Calculated properties

Within PBEsol, ordered Zr0.6Hf0.4O2 (C2/m) (at the lattice parameters of Zr3Ti2O10) is found to have a me* of 0.75 m₀. Within vdW-DF, B2NP (P-6m2) (at a pressure of 6 GPa) is found to have a me* of 0.14 m₀. TiCSi2O8 (C2) was studied in r2SCAN (remark: doubtful), where its me* equals 5.52 m₀. Within LDA, PbF2 (P41212) is found to have a me* of 0.71 m₀.